First-principles data

Compound, Symmetry, System, Functional, Result
Al2LaGe2, #164, "(0001) slab, Al termination above Ge", r²SCAN, "shift of the outer Al atoms toward the vacuum, relative to the slab midplane -0.16 Å"
InAgSeS, #9, "(010) slab, Ag termination above InSeS", r2SCAN+rVV10, "shift of the outer Ag atoms toward the vacuum, relative to the slab midplane -0.81 Å"
Zn2Au3Ag, #65, "(100) slab, Zn2Au3Ag termination above Zn2Au3Ag", r²SCAN, "shift of the outer Zn atoms toward the vacuum, relative to the slab midplane -0.06 Å; shift of the outer Ag atoms toward the vacuum, relative to the slab midplane 0.21 Å"
BaSe3, P-421m, "(101) surface, ending in Se over Ba, Se and Se", r2SCAN+rVV10, "shift of the outer Se atoms toward the vacuum, relative to the slab midplane 0.03 Å"
L21 AlHfNi2, -, "(111) slab, a half-occupied layer of Al termination above Ni", r²SCAN, "shift of the outer Al atoms toward the vacuum, relative to the slab midplane -0.20 Å"
zirconium diantimonide, #58, "(110) slab, a half-occupied layer of Sb termination above Sb", r²SCAN, "shift of the outer Sb atoms toward the vacuum, relative to the slab midplane 0.08 Å"
Sr2CuGaO3S, P4/nmm, "(100) surface, ending in Sr2CuGaO3S over Sr2CuGaO3S", r²SCAN, "shift of the outer Cu atoms toward the vacuum, relative to the slab midplane -0.35 Å; shift of the outer Ga atoms toward the vacuum, relative to the slab midplane -0.09 Å; shift of the outer S atoms toward the vacuum, relative to the slab midplane 0.15 Å"
Ru2CaO6, #162, "(0001) slab, a half-occupied layer of Ca termination above 3 O", r²SCAN, "shift of the outer Ca atoms toward the vacuum, relative to the slab midplane -1.34 Å"
CrOF, #59, "(001) slab, F termination above Cr", r2SCAN+U+rVV10, "shift of the outer F atoms toward the vacuum, relative to the slab midplane 0.00 Å"
Cu2CdSiSeS3, Cm, "(010) surface, ending in Cu over S", r²SCAN, "shift of the outer Cu atoms toward the vacuum, relative to the slab midplane -0.64 Å"
MnCaSr3O6, #167, "(11-20) slab, 2 Sr termination above 2 O", r2SCAN+U, "shift of the outer Sr atoms toward the vacuum, relative to the slab midplane -0.20 Å"
ZnPt2Fe, #123, "(001) slab, a half-occupied layer of Zn termination above Pt", r²SCAN, "shift of the outer Zn atoms toward the vacuum, relative to the slab midplane -0.24 Å"
ScTeSe4, #12, "(100) slab, Se termination above Se and ScTe", r2SCAN+rVV10, "shift of the outer Se atoms toward the vacuum, relative to the slab midplane 0.00 Å"
calcium dioxide, #15, "(110) slab, CaO termination above 2 O", r²SCAN, "shift of the outer O atoms toward the vacuum, relative to the slab midplane 0.03 Å; shift of the outer Ca atoms toward the vacuum, relative to the slab midplane -0.07 Å"
La3AsO3, #12, "(10-2) slab, LaO3 termination above La", r²SCAN, "shift of the outer La atoms toward the vacuum, relative to the slab midplane -0.24 Å"
AGS, #33, "(010) slab, S termination above AgGa", r²SCAN, "shift of the outer S atoms toward the vacuum, relative to the slab midplane 0.36 Å"
AgNb3O8, Ibam, "(011) surface, ending in O over O and 2 O", r²SCAN, "shift of the outer O atoms toward the vacuum, relative to the slab midplane 0.04 Å"
Al2CaSe2S2, #66, "(011) slab, SeS termination above Al", r²SCAN, "shift of the outer S atoms toward the vacuum, relative to the slab midplane 0.03 Å; shift of the outer Se atoms toward the vacuum, relative to the slab midplane 0.15 Å"
RhScSi2, #62, "(001) slab, Sc termination above Si", r²SCAN, "shift of the outer Sc atoms toward the vacuum, relative to the slab midplane -0.11 Å"
tantalum(V) oxide, #59, "(010) slab, O termination above TaO", r²SCAN, "shift of the outer O atoms toward the vacuum, relative to the slab midplane -0.16 Å"
cubic Laves phase Fe2Gd, -, "(100) slab, a half-occupied layer of Fe termination above Gd", r²SCAN, "shift of the outer Fe atoms toward the vacuum, relative to the slab midplane -0.24 Å"
CdZnSe2, I-42d, "(110) surface, ending in Se over CdZn", r2SCAN+rVV10, "shift of the outer Se atoms toward the vacuum, relative to the slab midplane 0.17 Å"
NiMg2SrF8, #65, "(010) slab, F termination above F and SrMg2NiF4", r2SCAN+U, "shift of the outer F atoms toward the vacuum, relative to the slab midplane -0.19 Å"
IrCaGe3, #107, "(100) slab, IrCaGe3 termination above IrCaGe3", r²SCAN, "shift of the outer Ir atoms toward the vacuum, relative to the slab midplane -0.17 Å; shift of the outer Ca atoms toward the vacuum, relative to the slab midplane -0.31 Å"